With DFT (PBEsol), we obtain for Zn$_{3}$CdBi$_{2}$P$_{2}$N$_{8}$ (P1, #1) (remark: doubtful) a direction-averaged hole mass m$_{h}$ (harmonic mean) of 0.563 m_e. Calculations on In2SiGeO6 (P31m) with DFT (PBEsol) yield a direction-averaged hole mass m$_{h}$ (harmonic mean) of 0.915 m_e, an arithmetic mean of the Voigt and Reuss shear moduli of 48.41 GPa, an E$_{Hill}$ of 127.0 GPa, a frequency of the highest optical mode at Γ in the computed cell of 832.5 cm⁻¹, a mixing energy relative to InGeO$_{3}$ and InSiO$_{3}$ in the P$\bar{3}$1m structure of -12.19 meV atom⁻¹ and a Poisson's ratio (Hill) of 0.312. With r2SCAN+rVV10, we obtain for CuMg$_{2}$As$_{2}$O$_{8}$ (P$\bar{1}$, #2) (remark: doubtful) a direction-averaged hole mass m$_{h}$ (harmonic mean) of 3.324 m_e. With r2SCAN meta-GGA, we obtain for CsAgCaH$_{4}$ (I4mm, #107) (remark: doubtful) a direction-averaged hole mass m$_{h}$ (harmonic mean) of 1.126 m_e. With DFT (PBEsol), we obtain for InAlO$_{3}$ (R$\bar{3}$, #148) a direction-averaged hole mass m$_{h}$ (harmonic mean) of 2.057 m_e, an arithmetic mean of the Voigt and Reuss shear moduli of 90.39 GPa, an E$_{Hill}$ of 235.3 GPa, an elastic stiffness c11 of 351.3 GPa and an elastic stiffness c12 of 152.3 GPa. With r2SCAN meta-GGA, we obtain for NbRhGe (F$\bar{4}$3m, #216) a direction-averaged hole mass m$_{h}$ (harmonic mean) of 0.427 m_e. Calculations on SrCaZr2N4 (P4mm) with DFT-LDA yield a direction-averaged hole mass m$_{h}$ (harmonic mean) of 0.527 m_e. With r2SCAN meta-GGA, we obtain for ScIn$_{3}$Ga$_{2}$N$_{6}$ (P3m1, #156) a direction-averaged hole mass m$_{h}$ (harmonic mean) of 0.565 m_e. With DFT (PBEsol), we obtain for Lu$_{2}$Al$_{2}$GaN$_{5}$ (R$\bar{3}$m, #166) a direction-averaged hole mass m$_{h}$ (harmonic mean) of 0.500 m_e, an arithmetic mean of the Voigt and Reuss shear moduli of 113.3 GPa, an E$_{Hill}$ of 288.8 GPa, an elastic stiffness c11 of 403.6 GPa and an elastic stiffness c12 of 138.5 GPa. Calculations on Fr$_{2}$Ag$_{5}$AuS$_{4}$ (C2/m, #12) with DFT (PBEsol) yield a direction-averaged hole mass m$_{h}$ (harmonic mean) of 0.543 m_e, an arithmetic mean of the Voigt and Reuss shear moduli of 7.15 GPa, an E$_{Hill}$ of 18.03 GPa, a frequency of the highest optical mode at Γ in the computed cell of 358.6 cm⁻¹, a Poisson's ratio (Hill) of 0.261 and a longitudinal sound speed in the polycrystalline material of 1.937 km/s. Calculations on KNa2TlBrCl3 (Pm) with r2SCAN meta-GGA yield a direction-averaged hole mass m$_{h}$ (harmonic mean) of 1.310 m_e, a frequency of the highest optical mode at Γ in the computed cell of 175.5 cm⁻¹ and a mixing energy relative to KNa$_{2}$TlCl$_{4}$ and KNa$_{2}$TlBr$_{4}$ in the P2/m structure of 3.659 meV atom⁻¹. Calculations on NaIrTe$_{2}$ (R3m, #160) with HLE17 yield a direction-averaged hole mass m$_{h}$ (harmonic mean) of 0.669 m_e.